{"formula": "wurtzite AlN", "sg": "P63mc", "case": "Cr_Al, charge -1, spin 2, about C3v symmetry, nucleus: Al with 4 N at 1.88 to 1.90 Å, 5.36 Å from the atom with the most spin, mean of 6 alike", "xc": "DD-PBE0 on HSE06 geometries", "remark": "the isotropic part lacks core polarization", "a_iso(²⁷Al) [MHz]": 0.30, "axial part b of the aluminum-27 hyperfine interaction (A∥ = A_iso + 2b) [MHz]": 0.14}
{"formula": "alpha-Al2O3", "sg": "R-3c", "case": "Ca_Al-F_O, charge +1, spin 1/2, about C1 symmetry, nucleus: Al with 6 O at 1.85 to 1.97 Å, 1.87 Å from the atom with the most spin", "xc": "DD-PBE0 on HSE06 geometries", "remark": "the isotropic part lacks core polarization", "a_iso(²⁷Al) [MHz]": -12.3, "axial part b of the aluminum-27 hyperfine interaction (A∥ = A_iso + 2b) [MHz]": 0.75}